Computed values

compound, symmetry, system, functional, remark, result
amorphous HfO2 with a surface OH density of 6.7 nm⁻², -, "surface Hf atom (bonded to 6 O, and to N of the adsorbate; 1.4 Å below the adsorbate-free surface's top heavy atom) beside intact adsorbed Sn(NMe2)4, coverage = 0.84/nm2", PBEsol ΔSCF on r²SCAN+rVV10 geometries, "its lab check passed, but had no case like this; one small patch, and a learned potential made the glass; its calibration, in a metal, may not carry over; at best metastable, as a reacted form is lower; a bond of the surface opens; less sure for a transition metal in a compound", "core-level Hf 4f7/2 binding energy (from the vacuum level of the adsorbate-free surface, calibrated to one measured line) 20.67 eV"
reaction Rh(acac)(cod)* + O* → Rh(cod)* + CH3C(O)2CHC(CH3)O* on Rh(211), -, "acac: acetylacetonate, cod: 1,5-cyclooctadiene", harmonic transition-state theory on optB88-vdW//rev-vdW-DF2, "the same calculation in rev-vdW-DF2 missed its lab check on barriers; a lower path, on which other bonds change too, may exist; only an estimate, as no saddle converged", "log10 of the forward rate constant in s⁻¹ (200 °C, per site at unit coverages) -6.3; log10 of the forward rate constant in s⁻¹ (300 °C, per site at unit coverages) -3.0; log10 of the forward rate constant in s⁻¹ (400 °C, per site at unit coverages) -0.7; log10 of the backward rate constant in s⁻¹ (300 °C, per site at unit coverages) -5.8"
R3m InGaZnO4 with 25% of the In atoms replaced by Tl (3.1×10²¹ cm⁻³), -, "gallium and zinc occupying different crystal layers, neutral dopant superlattice, r2SCAN cell parameters of the undoped host, SOC excluded", HSE06 on r²SCAN geometries, not checked against measurements, shift of the valence band edge on doping (aligned at the host's cores) 0.016 eV; spectral weight kept by the valence band edge 94 %; share of the valence band edge on Tl 1.3 %; shift of the conduction band edge on doping (aligned at the host's cores) -0.267 eV; spectral weight kept by the conduction band edge 96 %; share of the conduction band edge on Tl 16 %
cubic BAs, F-43m, "vacancy of As, in its lowest form at each charge", hybrid DFT (HSE06), the same atoms are lower as another defect; not checked against measurements, "isotropic principal value of the elastic dipole (positive if it expands the crystal) (charge +1, Fermi level at the valence band top) -1.1 eV"
2H-stacked MoSe2 (P63/mmc) in which vanadium substitutes for 2% of the molybdenum atoms (impurity density 3.2×10²⁰ cm⁻³), -, "layered bulk crystal, periodic neutral dopants, pristine r2SCAN+rVV10 cell, no SOC", TASK on r²SCAN+rVV10 geometries, the same calculation in HSE06 missed its lab check, optical effective mass of the holes 0.961 m_e; unscreened plasma energy 0.681 eV
niccolite (AsNi), -, "single-crystalline, (10-11) top surface, in-plane current with I ⟂ [-12-10], specularity parameter p = 0 at all surfaces", r²SCAN + a Boltzmann size-effect model, not checked against measurements; its bulk resistivity comes from a calculation that missed its lab check; the lattice has imaginary phonons at 295 K in one or more functionals, square-wire resistivity at 295 K (5 nm wide) 30.7 μΩ cm; square-wire resistivity at 295 K (10 nm wide) 22.1 μΩ cm; square-wire resistivity at 295 K (20 nm wide) 17.9 μΩ cm
CoAl, Pm-3m, "interstitial S, most stable site, S next to 4 Co and 2 Al, S taken from S2 gas", DFT (r2SCAN), "not checked against measurements; run without spin, though r2SCAN would give the crystal moments; the small cell strains the interstitial, raising its energy", solution energy (without zero-point energy) 5.41 eV; solution energy (with zero-point energy) 5.47 eV
a-InGaZnO (In:Ga:Zn = 1:3:6), -, "O atom (bonded to 2 In, 1 Ga and 1 Zn; 2.65 Å from the defect) at an O vacancy holding one H (charge -1; as H on metal; the missing O was bonded to 2 In, 1 Ga and 1 Zn; nearest metals In at 2.0 Å, Zn at 2.0 Å, Ga at 2.5 Å, In at 2.6 Å and Zn at 3.1 Å)", LAK on r²SCAN geometries, "such values missed their lab check; a learned potential made the glass; the structure isn't a minimum in HSE06; metals trap two of the electrons, and in HSE06 such forms are almost never as stable as charge +1; includes a lasting rearrangement of the glass", quadrupole coupling C_Q of ¹⁷O 1.54 MHz
amorphous In-Zn-O with In:Zn = 1:1, -, "O atom (bonded to 2 In and 2 Zn; 3.44 Å from the defect) at interstitial H (charge -1; as H on metal; nearest metals In at 1.8 Å, Zn at 2.3 Å, Zn at 2.6 Å, Zn at 2.7 Å and In at 3.2 Å)", HSE06 on r²SCAN geometries, such values missed their lab check; a learned potential made the glass; usually not the lowest form at this charge, quadrupole coupling C_Q of ¹⁷O 2.99 MHz
monoclinic (P21/c) HfO2 with Sr on 3.12% of the cation sites and compensating vacancies on 1.56% of the O sites, -, "stress-free, one quasi-random Hf31SrO63 cell", r²SCAN+rVV10, not checked against measurements, shortest edge of the pseudocubic cell 5.100 Å; middle edge of the pseudocubic cell 5.198 Å; longest edge of the pseudocubic cell 5.272 Å
SiTa2, I4/mcm, "grain-boundary-free, perfectly rough surfaces (p = 0), orientationally averaged", r²SCAN + a Boltzmann size-effect model, not checked against measurements; its bulk resistivity comes from a calculation that missed its lab check, thin-film resistivity at 295 K (5 nm thick) 54.9 μΩ cm; thin-film resistivity at 295 K (10 nm thick) 46.1 μΩ cm; thin-film resistivity at 295 K (20 nm thick) 41.7 μΩ cm; thin-film resistivity at 295 K (50 nm thick) 39.3 μΩ cm
methyl-functionalized amorphous SiO2 (model of SiOCH) with 2.8 Si-CH3/nm² and 1.4 OH/nm², -, "reaction OH* + BuNH2 → C4H10N* + H2O (BuNH2 = butylamine), A = 1.45 nm², P = 10 Pa", transition-state theory on rev-vdW-DF2//r²SCAN+rVV10, not checked against measurements; one patch of a glass that a learned potential made; the slab may have a lower form, Arrhenius activation energy of desorption of the gaseous product (250 °C) 0.28 eV; log10 of the rate constant of desorption of the gaseous product in s⁻¹ (250 °C) 12.3